compound & space group & system & method & remark & result \\
\hline
Bi$_3$SbTe$_6$ & - & two-dimensional structure & AM05 & - & electron affinity 4.3 eV \\
lead bromochloride (PbBrCl) & - & two-dimensional structure & PW91 & - & electron affinity 4.3 eV \\
MgHfTiO5 & Amm2 & - & PBEsol & doubtful & mean electron effective mass 2.97 m_e \\
tetragonal nickel thallium aluminum nitride Ni$_6$TlAlN$_2$ & P4/mmm & zinc-for-nickel substitution (12-fold site), dopant: Zn, 16.7% & r2SCAN & - & density of states within about 0.4 eV of the Fermi level 0.541 states/eV per atom \\